Simulation summary

Ca3B2N4 in Pnnm, C on N's site, site 4g at 0.08 0.75 0, in the growth that favours it most by r²SCAN with HSE06 band edges => energy of formation for net charge +1 with the electron chemical potential at the VBM 1.36 eV, energy of formation for net charge 0 with the electron chemical potential at the VBM 1.99 eV, energy of formation for net charge -1 with the electron chemical potential at the VBM 3.39 eV